With DFT (r2SCAN), we obtain for SrB2Se4 (space group P21/c) an electron m* at 7° relative to the a–b plane normal of 2.1 m_e, an electron mass parallel to the b-axis of 2.2 m_e and a conduction-band effective mass at 7° from the a axis of 3.3 m_e.
With DFT (r2SCAN), we obtain for tetragonal V₂FeCoIr₂Al₂ (space group P4̄m2, #115) a ħω_p (intraband, unscreened) of 2.89 eV, a lowest plasmon frequency of 20.10 eV, an opaque-surface solar absorptance α_sol of 46 %, a light transmittance τ_v of a 10 nm layer of 19 %, a hyperbolic bandwidth of 0.00 eV and an average interband ε₂ between 800 and 2500 nm of 31.